gas-phase reaction Ru(cyclo[CHCHCHCHN])(EtCp) + Si(NH2)4 → Ru(NHSi(NH2)3)(EtCp) + cyclo[CHCHCHCHNH], second reactant: a molecular model of an amino group; surface modeled: silicon nitride by ωB97X-D3(BJ) (remark: another of the model's groups binds in the highest saddle, which may lie too low) -> singlet TS entropy relative to isolated reactants (T = 298 K, p = 1 bar) -182.8 J/(mol K), ZPE(TS) − ΣZPE(isolated reactants) for the singlet path -6.2 kJ mol⁻¹
bromellite (BeO), Ru substituting for Be by DD-RSH-CAM (remark: a further charge may be stable; the carriers may be the host's own; a charge may not be stable) -> most positive stable charge state 3 e
peroxide O-O bond arising from self-trapping of holes (net charge +2) in amorphous In-Ga-Zn-O with [In]:[Ga]:[Zn] = 3:1:2, on atoms within a few Å of an O site at the top of the valence band, originally bonded to Zn at 1.95 Å, Zn at 2.00 Å, In at 2.08 Å, Zn at 2.39 Å by DD-PBE0 (remark: a learned potential made the glass; not checked against measurements, and a related check on crystals missed; one site in one model) -> (2+/0) level's depth below the conduction band minimum 1.32 eV, (2+/0) level relative to the valence band maximum 1.54 eV
the gas-phase reaction BCl2(Me-amd) → BCl(Me-amd) + Cl, Me-amd: N,N'-dimethylacetamidinato by ωB97M(2)//PBE0-D3(BJ) (remark: not checked against measurements) -> reaction enthalpy for bond cleavage at 298 K 437.2 kJ mol⁻¹
amorphous Ta2O5 with 4.7 OH per nm², carrying the product of O-H* + Ru(EtCp)2 → O-Ru(EtCp)* + EtCpH, reaction Ru(EtCp)* + H2 → RuH* + EtCpH, 1.27 nm² cell, gas at 10 Pa by transition-state theory on ωB97M-V//r²SCAN+rVV10 (remark: not checked against measurements; a lower path may exist; one patch of a glass that a learned potential made; the adsorbed molecule has a nearly broken bond; the saddle covers only part of the step; the slab has a lower form; with estimated vibrations) -> log10[k(250 °C)/s⁻¹] for the adsorbed precursor state reacting -2.5
aqueous equilibrium [AuI2]⁻ + I⁻ ⇌ [AuI3]²⁻ by ωB97M-V/C-PCM//B3LYP-D4 with no outer waters (remark: the same calculation in ωB97M-V/SMD missed its lab check) -> common logarithm of the equilibrium binding constant at 25 °C -4.7
Al in place of Zr paired with a vacancy of O at the 180° domain wall on (100) in polar orthorhombic (Pca21) ZrO2, with the tetragonal pattern kept and the polar layers in register, charge +1, defect at (0, 0, 0) and (0.25, -0.25, 0.25) of the non-polar parent's cell, 3-fold O site, one defect per 51 Å² of wall, wall moving with oxygen staying in its cation tetrahedron by HSE06 on r²SCAN+rVV10 geometries (remark: not checked against measurements; depends on the cell's width) -> ΔE‡ for motion of the undefected domain wall, same area of wall 0.210 eV
atomic silicon adsorbed on molybdenum (110) with silicon preadsorbed at 10.7 atoms/nm², surface cell area 1.12 nm² by rev-vdW-DF2 (remark: this method missed its lab check on clean surfaces; an adsorbed state may be short-lived) -> ΔE_form (ref. SiH4(g) and H2(g)) -0.79 eV, weakening of adsorption relative to the clean surface (positive if weaker) 0.37 eV
fully OH-covered 4H-SiC(0001) with one OH on each top Si site, aniline adsorbed, 0.98 nm² supercell by transition-state theory on r²SCAN+rVV10 (remark: not checked against measurements; on the hexagonally stacked one of this polytype's two terraces) -> Arrhenius activation energy Ea,des for desorption of the intact molecule, T = 250 °C 0.54 eV, log10 of the prefactor of molecular desorption in s⁻¹ at 250 °C 17.0, log10 of the first-order rate constant for molecular desorption in s⁻¹ at 150 °C 10.6, log10 of the first-order rate constant for molecular desorption in s⁻¹ at 250 °C 11.9, log10 of the first-order rate constant for molecular desorption in s⁻¹ at 350 °C 12.7
amorphous Si3N4 with 4.3 NH2 and 4.3 NH per nm², reaction Ru(tmm)(CO)3 → Ru(tmm)(CO)2* + CO (Ru(tmm)(CO)3 = tricarbonyl(trimethylenemethane)ruthenium) at a full inhibitor layer of butanal (bound by butanal → C4H8O*; 0.9 per nm²), 1.16 nm² cell by r²SCAN+rVV10 (remark: not checked against measurements; its edge-sharing tetrahedra may be unusually reactive; one patch of a glass that a learned potential made; the slab has a lower form) -> ΔE, separated reactants → adsorbed products 0.01 eV, ΔEr for non-interacting reactants going to non-interacting products 0.38 eV
hydrogen-covered AlN(0001), reaction GaCH3(g) + H* → GaH(CH3)* (insertion in a surface bond) at a surface Al atom, fractional H surface coverage 0.75, slab supercell with 1.00 nm² surface area per side by RPBE//r²SCAN+rVV10 (remark: not checked against measurements; the saddle may be that of another motion) -> activation energy from the adsorbed state 1.41 eV, TS energy vs. separated reactants -0.65 eV
gas-phase dissociation TiEtCl3⁺ → TiEtCl2 + Cl⁺ by ωB97M-V//ωB97X-D3(BJ) (remark: not checked against measurements) -> reaction energy for dissociation at 0 K 7.74 eV
N dangling bond (backed by two Si and one Al) with Se in place of the N near the interface of Si3N4 on the polar faces of Al0.25Ga0.75N, 1.1 Å into the amorphous Si3N4 from interface 1, the metal face, (0001), of Al0.25Ga0.75N against Si3N4 by HSE06 (remark: one site in one model; shallow levels aren't counted; a stable charge may be missing) -> thermodynamically stable charge state for all Fermi levels in the Al0.25Ga0.75N gap 0.00 e
wurtzite Al0.67Sc0.33N carrying Mg on the cation sublattice at 2.08% site occupancy and O on the anion sublattice at 2.08% site occupancy, zero pressure, one Al31Sc16MgN47O SQS by HSE06 on r²SCAN+rVV10 geometries (remark: this method missed its lab check) -> computed band-gap energy (counting any defect levels) 4.63 eV
bare Si(100), with buckled dimers (p(2×2)), band of the rock of CH3 bonded to Si (mixed with the antisymmetric Si-C stretch of CH3 bonded to Si; the 3rd highest in wavenumber of 3 such; 2 modes per cell) at the reacting site after the step SiMe3(NMe2) → SiMe3* + NMe2*, 1.2 nm² cell by rev-vdW-DF2 (remark: not checked against measurements; the product may have lower forms) -> out-of-plane IR intensity per cell 0.2 km/mol
amorphous-phase InGaZnO4, In atom (bonded to 5 O at 2.07 to 2.24 Å), quenched sample no. 3, free of defects by r²SCAN (remark: such values missed their lab check, which had only other elements; a learned potential made the glass) -> ¹¹⁵In NMR quadrupolar coupling parameter C_Q 281 MHz, EFG tensor asymmetry 0.21